Calculated properties

When the reaction RuEt(CO)2* + H2 → RuH(CO)2* + C2H6 on amorphous HfO2 with 6.7 OH per nm², carrying the product of O-H* + RuCpEt(CO)2 → O-RuEt(CO)2* + CpH (10 Pa gas pressure, 1.19 nm² cell) is calculated with transition-state theory on rev-vdW-DF2//r2SCAN+rVV10 (remark: not checked against measurements; one patch of a glass that a learned potential made; the precursor's own reaction is doubtful), the log10 of the net rate per site in s⁻¹, ignoring competing reactions (150 °C) is -3.6, the log10 of the net rate per site in s⁻¹, ignoring competing reactions (250 °C) is -2.3, the log10 of the net rate per site in s⁻¹, ignoring competing reactions (350 °C) is -1.5 and the log10 of the net rate per site in s⁻¹, ignoring competing reactions (450 °C) is -0.9.
When the reaction C3H9Si* + H2O → C3H10OSi + H* at a full inhibitor layer of (dimethylamino)trimethylsilane (bound by SiMe3(NMe2) + H* → SiC3H9* + C2H7N; 2.8 per nm²) on wurtzite-type CoO(0001) surface with a bridging OH coverage of 5.7 nm⁻² (model of the native oxide of Co) (10 Pa gas pressure, 1.40 nm² cell) is calculated with transition-state theory on HSE06-D3(BJ)//r2SCAN+rVV10 (remark: r2SCAN+rVV10 missed its lab check on layers' densities and losses; a higher saddle may lie on the way; a lower path may exist; includes a rearrangement of the surface; the saddle covers only part of the step; with estimated vibrations), the log10 of the net rate per site in s⁻¹, ignoring competing reactions (150 °C) is -11.1, the log10 of the net rate per site in s⁻¹, ignoring competing reactions (250 °C) is -9.0, the log10 of the net rate per site in s⁻¹, ignoring competing reactions (350 °C) is -7.5 and the log10 of the net rate per site in s⁻¹, ignoring competing reactions (450 °C) is -6.4.
When the reaction Ru(EtCp)2 → C14H17Ru* + H* (by C-H scission; Ru(EtCp)2 = bis(ethylcyclopentadienyl)ruthenium) at a full inhibitor layer of bis(dimethylamino)dimethylsilane (bound by SiMe2(NMe2)2 + H* → SiC4H12N* + C2H7N; 2.0 per nm²) on amorphous MoO3 with 4.1 OH per nm² (a model of molybdenum's native oxide) (1.46 nm² cell, gas at 10 Pa) is calculated with transition-state theory on r2SCAN+rVV10 (remark: not checked against measurements; a structure isn't fully relaxed; from a constrained structure, not a true saddle; one patch of a glass that a learned potential made; the product can fall back, so it assumes a further step that takes 1 s; with estimated vibrations), the log10 of the net rate per site in s⁻¹, ignoring competing reactions (150 °C) is -14.7, the log10 of the net rate per site in s⁻¹, ignoring competing reactions (250 °C) is -12.2 and the log10 of the net rate per site in s⁻¹, ignoring competing reactions (350 °C) is -12.1.
We ran transition-state theory on HSE06-D3(BJ)//r2SCAN+rVV10 on the reaction Ru(chd)(CO)2* + H2 → Ru(chd)(CO)2(H2) (which leaves the surface) on β-Si3N4(0001) with 6.0 OH and 6.0 NH per nm², carrying the product of Ru(chd)(CO)3 → Ru(chd)(CO)2* + CO (10 Pa gas pressure, 1.50 nm² cell) (remark: not checked against measurements; the reference surface relaxed to a lower form; the slab has a lower form) and found that its log10 of the net rate per site in s⁻¹, ignoring competing reactions (150 °C) is -0.4, its log10 of the net rate per site in s⁻¹, ignoring competing reactions (250 °C) is 0.5, its log10 of the net rate per site in s⁻¹, ignoring competing reactions (350 °C) is 1.2 and its log10 of the net rate per site in s⁻¹, ignoring competing reactions (450 °C) is 1.6.
We ran transition-state theory on rev-vdW-DF2//r2SCAN+rVV10 on the reaction WOCl4 → WOCl4* (between the inhibitors) at a full inhibitor layer of butanethiol (bound by BuSH → C4H9S* + ½ H2; 6.1 per nm²), less one molecule per cell, on bare W(110) surface (10 Pa gas pressure, 1.48 nm² cell) (remark: not checked against measurements; a lower path may exist; from a constrained structure, not a true saddle; its electronic state is in doubt; the adsorbed precursor is ionized, so this holds only at about one per cell; the inhibitors move aside, over an unknown barrier; the reference layer relaxed to a lower form; the top may be a constrained point on the way into the layer; with estimated vibrations) and found that its log10 of the net rate per site in s⁻¹, ignoring competing reactions (250 °C) is 4.1, its log10 of the net rate per site in s⁻¹, ignoring competing reactions (400 °C) is 3.5 and its log10 of the net rate per site in s⁻¹, ignoring competing reactions (550 °C) is 0.5.
We ran transition-state theory on rev-vdW-DF2//r2SCAN+rVV10 on the reaction RuCpEt(CO)2 → C9H9O2Ru* + H* (by C-H scission, with the H going to the surface's N; RuCpEt(CO)2 = dicarbonyl(cyclopentadienyl)(ethyl)ruthenium) on bare TiN(100) slab (10 Pa gas pressure, 1.16 nm² cell) (remark: this method missed its lab check on sticking probabilities; the product can fall back, so it assumes a further step that takes 1 s; with estimated vibrations) and found that its log10 of the net rate per site in s⁻¹, ignoring competing reactions (150 °C) is -15.0, its log10 of the net rate per site in s⁻¹, ignoring competing reactions (250 °C) is -15.1, its log10 of the net rate per site in s⁻¹, ignoring competing reactions (350 °C) is -15.3 and its log10 of the net rate per site in s⁻¹, ignoring competing reactions (450 °C) is -15.4.
We ran transition-state theory on rev-vdW-DF2//r2SCAN+rVV10 on the reaction [C6H6N]* + Hf(MeCp)2Me2 → Me* + [C6H6N]Hf(MeCp)2Me* (Hf(MeCp)2Me2 = dimethylbis(methylcyclopentadienyl)hafnium) at a full inhibitor layer of aniline (bound by aniline → C6H6N* + ½ H2; 1.9 per nm²), less one molecule per cell, on bare Ru(0001) surface (10 Pa gas pressure, 1.57 nm² cell) (remark: not checked against measurements; from a constrained structure, not a true saddle; the product can fall back, so it assumes a further step that takes 1 s; the true top may be higher; with estimated vibrations) and found that its log10 of the net rate per site in s⁻¹, ignoring competing reactions (150 °C) is -2.3, its log10 of the net rate per site in s⁻¹, ignoring competing reactions (250 °C) is -1.7 and its log10 of the net rate per site in s⁻¹, ignoring competing reactions (350 °C) is -1.5.
We ran transition-state theory on ωB97M-V//r2SCAN+rVV10 on the reaction O-H* + Ru(EtCp)2 → O-Ru(EtCp)* + EtCpH (Ru(EtCp)2 = bis(ethylcyclopentadienyl)ruthenium) at a full inhibitor layer of phenylphosphonic acid (bound by PhPO3H2 + OH* → PC6H6O3* + H2O; 3.4 per nm²), less one molecule per cell, on OH-terminated amorphous SiO2 (4.1 OH nm⁻²) (10 Pa gas pressure, 1.45 nm² cell) (remark: not checked against measurements; from a constrained structure, not a true saddle; one patch of a glass that a learned potential made; the separated products may be too high; the slab has a lower form; with estimated vibrations) and found that its log10 of the net rate per site in s⁻¹, ignoring competing reactions (150 °C) is -23.1, its log10 of the net rate per site in s⁻¹, ignoring competing reactions (250 °C) is -19.4 and its log10 of the net rate per site in s⁻¹, ignoring competing reactions (350 °C) is -16.8.